DFT results

NbSiC2 in P63mc, #186 by PET-OMat-S (machine-learned potential) -> elastic modulus C44 50.93 GPa
2H-silver by PBE+D3 (remark: doubtful) -> average electron speed at the Fermi level 12.54 10⁵ m/s
Li2MgNb2O7 in I4/mmm by MACE-MPA-0 (machine-learned potential) (remark: without LO-TO splitting) -> top zone-centre optical mode 808 1/cm
gallium vanadate in Cmmm, #65 by AM05 -> average electron effective mass 0.70 m₀
Co4HfZrSi4 in C2/m, -2% uniaxial strain along [100] by DFT-PBEsol -> cell volume per atom 13.0 Å3/atom
Sc2BiAlO6 in P-6m2, #187, pressure: 16 GPa by DFT (LDA) -> a 3.445 angstrom, ρ 6.093 g cm⁻³, average nearest-neighbor distance 1.972 angstrom, ⟨d⟩ from the Bi site to its 5 NNs 2.098 angstrom
Hf2PtNiGe2 in P-4m2, #115 by DFT (r2SCAN) -> average electron effective mass 0.67 m₀
MgZnSnGeO6 in R3, at 6 GPa by DFT-PBEsol -> average electron effective mass 0.26 m₀